We ran derived from AMSET without the carriers' screening of phonons (r2SCAN's bands fitted to HSE06's, with spin-orbit coupling), and from the phonons' Boltzmann equation (r2SCAN) on Cu3VSe4 in P-43m and found that its peak figure of merit with electrons at 300 K for the calculated lattice is 0.070.